Simulation summary

Q: What does transition-state theory on r²SCAN+rVV10 give for the reaction O-H* + Ru(tmm)(CO)3 → O-Ru(CO)3(tmm·H)* (Ru(tmm)(CO)3 = tricarbonyl(trimethylenemethane)ruthenium) at a full inhibitor layer of butylphosphonic acid (bound by BuPO3H2 + OH* → PC4H10O3* + H2O; 3.3 per nm²) on amorphous HfO2 with 6.7 OH/nm² (1.19 nm² periodic slab, gas held at 10 Pa) (remark: not checked against measurements; a higher saddle may lie on the way; from a constrained structure, not a true saddle; one patch of a glass that a learned potential made; the product can fall back, so it assumes a further step that takes 1 s; with estimated vibrations)?
A: The base-10 logarithm of the per-site net rate in s⁻¹ at 150 °C, assuming no competing reactions is -26.6, the base-10 logarithm of the per-site net rate in s⁻¹ at 250 °C, assuming no competing reactions is -21.9 and the base-10 logarithm of the per-site net rate in s⁻¹ at 350 °C, assuming no competing reactions is -19.6.